Calculated properties

* hafnium zirconium titanium selenide HfZr2TiSe8 (P2/m), atomically thin sheet, 2 ML: r2SCAN+D3(BJ) E_vac − E_VBM 5.76 eV
* PdNiSi2 (P21): MACE-MPA-0 (machine-learned potential) mean atomic volume 12.7 Å3/atom
* cadmium zinc bromide CdZnBr4 (C2/m), atomically thin sheet, 2 ML: HSE06@PBE E_vac − E_VBM 7.82 eV
* BST 50/50 (P4mm), neutral point defect Va(O) (site 2 of 4), 30-site supercell, all Δμ = 0 relative to the elemental phases: SevenNet-l3i5 (machine-learned potential) formation energy 5.09 eV
* scandium indium oxide ScIn3O6 (R3): SevenNet-0 (machine-learned potential) mean atomic volume 13.0 Å3/atom
* aluminum gallium arsenide Al5GaAs6 (P31m), (10-10) slab, slab thickness = 18.2 Å: AM05 E_vac − E_VBM 5.10 eV
* SiGe7 (P-43m): PBEsol K_0 72 GPa
* magnesium zinc oxide MgZnO2 (R-3m), (11-20) slab, slab thickness = 4.5 Å: PBE electron affinity χ 4.10 eV